At the Meep, on r2SCAN+rVV10 with the gap of HSE06 level, Mg₄CdSe₅ (magnesium cadmium selenide) (space group P3m1, trigonal) shows a metalens zone efficiency at 633 nm of 40.8 %. According to Meep, on r2SCAN with the gap of HSE06, InBiTeO₆ (space group P3̄1c, trigonal) has a metalens zone efficiency at 633 nm of 36 %. At the Meep, on r2SCAN+rVV10 with the gap of HSE06 level, Bi2GeO5 (space group Cmc21) shows a metalens zone efficiency at 633 nm of 39.7 %. According to an index that was given by hand, AgBiOTe (space group P4/nmm) (gap: HSE06, wavelength: 633, pitch: 285, height: 316) (remark: with an index that was given by hand) has a metalens zone efficiency at 633 nm of 9.8 %, a n (film, λ = 633 nm) of 3.60 and a film extinction coefficient at 633 nm of 0.60.